Calculated properties

With r2SCAN+D3(BJ), we obtain for the (110) surface of Y6AsN2S2 in C2/m (10.6 Å film) a surface energy of 1.32 J/m².
Calculations on the (010) surface of monoclinic ordered In0.5Ga0.5P0.5Sb0.5 in Cm, no. 8 (4.2 Å film) with DFT (PBEsol) yield a surface energy of 0.44 J/m².
Calculations on the (100) surface of monoclinic barium palladium oxide (BaPdO3) in C2/m, no. 12 (19.5 Å film) with r2SCAN+rVV10 yield a surface energy of 0.68 J/m².
Calculations on the (11-20) surface of rhombohedral InSSeZr in R3m, no. 160 (3.6 Å film) with SCAN+rVV10 (remark: doubtful: it includes the strain energy of another functional's geometry) yield a surface energy of 0.58 J/m².
With r2SCAN meta-GGA, we obtain for the (001) surface of orthorhombic cesium diiodobromide in Pnma, no. 62 (14.5 Å film) a surface energy of 0.11 J/m².
Calculations on the (0001) surface of rhombohedral NiCu2Sn4 intermetallic in R-3m, no. 166 (8.8 Å film) with PET-OMat-S (machine-learned potential) yield a surface energy of 0.64 J/m².
With N12, we obtain for the (11-20) surface of rhombohedral ordered Hf0.5Zr0.5As0.5P0.5 in R3m, no. 160 (5.5 Å film) a surface energy of 1.95 J/m².
With BEEF-vdW, we obtain for the (10-10) surface of rhombohedral La4In3 intermetallic in R-3, no. 148 (8.4 Å film) (remark: doubtful: it includes the strain energy of another functional's geometry) a surface energy of 0.80 J/m².
With r2SCAN+SOC, we obtain for the (001) surface of WPd12 in Im-3 (11.0 Å film) (remark: doubtful: it includes the strain energy of another functional's geometry) a surface energy of 1.83 J/m².
With DFT (PBEsol), we obtain for the (001) surface of Au8CuIn2 in Immm (5.9 Å film) a surface energy of 0.97 J/m².
With r2SCAN meta-GGA, we obtain for the (100) surface of CaNiSiGe2 in I4mm (8.4 Å film) a surface energy of 0.88 J/m².
With r2SCAN+SOC, we obtain for the (110) surface of cubic ZrAuZn2 intermetallic in Fm-3m, no. 225 (4.5 Å film) a surface energy of 1.15 J/m².